Simulation summary

According to r²SCAN, Ru substituting for Al at the Σ5 (310)[001] symmetric tilt grain boundary in θ-CuAl2 (2.2 solute atoms/nm²) (remark: may include another fault beside the boundary) has a minimum Ru-Al distance of 2.53 Å, a minimum Ru-Cu distance of 2.65 Å and a grain boundary expansion relative to the clean boundary, measured along the boundary normal of -0.10 Å.